Ti2Nb4Ni9 (P-1)
functional: HSE12s
remark: doubtful: it includes the strain energy of another functional's geometry
energy relative to the ordered Cm structure: -0.618 meV per atom

beryllium zinc selenide BeZnSe2 (#9)
functional: GGA-PBEsol
remark: doubtful: it relaxed to a cell whose proportions differ from the given one's by over 8%
energy relative to the ordered Cm structure: -0.023 meV per atom

sodium lithium oxide NaLi3O4 (#2), P-1-ordered, unlike-pair fraction 56%
functional: HSE06 hybrid DFT
remark: doubtful: it includes the strain energy of another functional's geometry
energy relative to the ordered Cm structure: -34.99 meV per atom

tantalum vanadium boride TaV3B4 (#6)
functional: SevenNet-l3i5 (machine-learned potential)
energy relative to the ordered Cm structure: -18.24 meV per atom

hafnium zirconium silicide HfZr3Si8 (#6)
functional: HSE06 hybrid DFT
remark: doubtful: it includes the strain energy of another functional's geometry
energy relative to the ordered Cm structure: 0.127 meV per atom

Pt-Ni-Pd compound Pt10NiPd (#10)
functional: CHGNet 0.3.0 (machine-learned potential)
remark: doubtful: it relaxed to a cell whose proportions differ from the given one's by over 8%
energy relative to the ordered Cm structure: 42.83 meV per atom

Mg2Y2Rh4SnSi3 (#12), P-1-ordered, unlike-pair fraction 46%
functional: r²SCAN+SOC
remark: doubtful: it includes the strain energy of another functional's geometry
energy relative to the ordered Cm structure: -6.135 meV per atom

Y4N2STeSe (#2), P-1-ordered, unlike-pair fraction 80%
functional: M06-SX
remark: doubtful: it includes the strain energy of another functional's geometry
energy relative to the ordered Cm structure: 0.538 meV per atom

InGaAl2N3P (#46)
functional: r2SCAN meta-GGA
energy relative to the ordered Cm structure: 13.17 meV per atom

Sb4O2S2TeSe (#2), P-1-ordered, unlike-pair fraction 67%
functional: LC-ωPBE
remark: doubtful: it includes the strain energy of another functional's geometry
energy relative to the ordered Cm structure: 5.642 meV per atom

Ag3AuSb4Te4 (#2), P-1-ordered, unlike-pair fraction 50%
functional: mBEEF
remark: doubtful: it includes the strain energy of another functional's geometry
energy relative to the ordered Cm structure: -1.640 meV per atom

Ge4SeS3 (P1)
functional: r²SCAN+rVV10
energy relative to the ordered Cm structure: -0.624 meV per atom

Sc4AsTeSe3 (#1), ordered, space group P1
functional: HSE06 hybrid DFT
remark: doubtful: it includes the strain energy of another functional's geometry
energy relative to the ordered Cm structure: -6.076 meV per atom

Y-Au-Zn-Hg compound Y2Au2ZnHg2 (#2)
functional: PET-MAD-S 1.6 (machine-learned potential)
remark: doubtful: a label or description may not fit the structure that was computed
energy relative to the ordered Cm structure: -12.01 meV per atom

Li2HgGeS3Se (P1), P1 order with 67% unlike pairs
functional: r²SCAN-L
remark: doubtful: it includes the strain energy of another functional's geometry
energy relative to the ordered Cm structure: 6.291 meV per atom

tungsten aluminum indium sulfide W2AlInS8 (#12), C2/m-ordered, unlike-pair fraction 0%
functional: HSE06 hybrid DFT
energy relative to the ordered Cm structure: 10.80 meV per atom

GaAlBSb3 (#9), P1-ordered, unlike-pair fraction 71%
functional: HSE06 hybrid DFT
energy relative to the ordered Cm structure: -19.58 meV per atom
hole eff. mass (directional harmonic avg.): 0.193 m_e

strontium lanthanum oxide SrLaO4 (#12), C2/m-ordered, unlike-pair fraction 64%
functional: SevenNet-l3i5 (machine-learned potential)
energy relative to the ordered Cm structure: -9.354 meV per atom

AgGaSeSO8 (C2/m), C2/m order with 100% unlike pairs
functional: SCAN+rVV10
energy relative to the ordered Cm structure: -1.658 meV per atom

scandium aluminum niobium oxide Sc2AlNbO7 (#12), C2/m-ordered, unlike-pair fraction 0%
functional: SCAN
remark: doubtful: it includes the strain energy of another functional's geometry
energy relative to the ordered Cm structure: 86.61 meV per atom

Lu-Pd-Au compound LuPd3Au (#1), P1-ordered, unlike-pair fraction 39%
functional: HSE06 hybrid DFT
remark: doubtful: it includes the strain energy of another functional's geometry
energy relative to the ordered Cm structure: 7.669 meV per atom

Ga4SeS3 (C2/m), C2/m order with 44% unlike pairs
functional: BLYP
remark: doubtful: it includes the strain energy of another functional's geometry
energy relative to the ordered Cm structure: -0.685 meV per atom

Ag2CdGeSSe3 (#39)
functional: GGA-PBEsol
energy relative to the ordered Cm structure: 0.729 meV per atom

Ba2Sr2SnS5 (P1), P1 order with 44% unlike pairs
functional: PET-OMat-S (machine-learned potential)
remark: doubtful: the cells may differ in a second way, such as a distortion that only some of them made, so their differences needn't come from the stated change
energy relative to the ordered Cm structure: -1.829 meV per atom